Task: estimate the rev-vdW-DF2 result for adsorbed SiH3N(CH3)2 on Si-terminated NbSi2(10-12) carrying 6.5 pre-adsorbed Br per nm² (simulation cell of 1.53 nm² in the surface plane) (remark: a rough estimate, and no saddle; the path's top lies elsewhere).
Answer: energy cost of forcing the molecule through the layer, with respect to the gas 0.60 eV